cubic BaCl2 (space group Fm-3m), (110) surface, 7.7 Å film | r2SCAN meta-GGA | E_vac − E_VBM 6.26 eV
alumotantite (aluminum tantalate), (010) surface plane, 5.7 Å thick film | PBE0@PBE | E_vac − E_VBM 9.14 eV
SnPtS4 (space group #12), 2D form, 2-layer | vdW-DF | E_vac − E_VBM 6.36 eV
CsBaI3 (space group #62), (010) surface plane, 10.5 Å thick film | DFT (PBEsol) | E_vac − E_VBM 5.80 eV
magnesium titanate (MgTiO3) (space group #12), (100) surface plane, 6.3 Å thick film | DFT (PBE) | E_vac − E_VBM 7.57 eV
cristobalite-like germanium diselenide (space group #122), (110) surface plane, 6.1 Å thick film | DFT (PBE) | E_vac − E_VBM 5.40 eV
molybdenum disulfide (MoS2), neutral vacancy on the Mo sublattice in a sheet, supercell of 36 atoms at an in-plane biaxial strain of +1.5% | HSE06@PBE | E_vac − E_VBM 6.10 eV
Cd5S3Se2 (space group #166), (11-20) surface plane, 4.0 Å thick film | r²SCAN+D4 | E_vac − E_VBM 5.60 eV
carbon (C) (space group #227), (110) surface plane, H-terminated 10.1 Å slab | DFT (PBEsol) | E_vac − E_VBM 3.06 eV
YNbO4 (space group P21), (100) surface, 5.1 Å film | DFT (PBEsol) | E_vac − E_VBM 6.78 eV
Ga3P2As (space group #119), (100) surface plane, 5.8 Å thick film | DFT (PBE) | E_vac − E_VBM 5.14 eV
rock-salt MgS (space group Fm-3m), (001) surface, 13.1 Å film | HSE06@PBE | E_vac − E_VBM 6.20 eV
BiSbS3 (space group #160), 2D form, 1 monolayer | PBE+D3(BJ) (remark: doubtful) | E_vac − E_VBM 6.12 eV
Sn3SeTe2 (space group P-3m1), (10-10) surface, 15.1 Å film | LAK | E_vac − E_VBM 4.09 eV
Ga2Al3NP4 (space group #8), (010) surface plane, 7.4 Å thick film | DFT (PBE) | E_vac − E_VBM 5.65 eV
MgZn3O4 (space group #8), (010) surface plane, 4.9 Å thick film | DFT (PBEsol) | E_vac − E_VBM 5.83 eV
cubic boron phosphide, (110) surface plane, 8.0 Å thick film | HSE06@PBE | E_vac − E_VBM 6.13 eV
HfZrS4 (space group C2/m), sheet, 1 layer | HSE06@PBE | E_vac − E_VBM 6.91 eV
Ge2N2O (space group #36), (010) surface plane, 11.6 Å thick film | DFT (PBE) | E_vac − E_VBM 6.57 eV
Ge (space group P43212), (001) surface, 8.9 Å film, hydrogen-capped | HSE06@PBE | E_vac − E_VBM 5.38 eV
WMoTe2S2, 2D form | r2SCAN meta-GGA | E_vac − E_VBM 5.14 eV
SnSi5 (space group #156), (11-20) surface plane, H-terminated 8.0 Å slab | PBE0 | E_vac − E_VBM 5.44 eV
AuPS4 (space group #82), (100) surface plane, 6.6 Å thick film | DFT (PBEsol) | E_vac − E_VBM 5.94 eV
indium antimonide (InSb), (110)-oriented film, film thickness ~9 Å | HSE06@PBE | E_vac − E_VBM 4.83 eV